First-principles data

Crystal; Symmetry; System; Functional; Remark; Result; measured
WMo2VSO7; Cm; -; DFT (r2SCAN); doubtful: it includes the strain energy of another functional's geometry; energy of mixing from WMo2VS8 and WMo2VO8 in the Cm structure 34.18 meV/atom; -
(10-10)-oriented wurtzite aluminum nitride surface; -; film 13.5 angstroms in thickness; PBE+D3(BJ); -; calculated band gap 2.7 eV; bulk AlN (2H, P63mc): band gap 6.2 eV (300 K)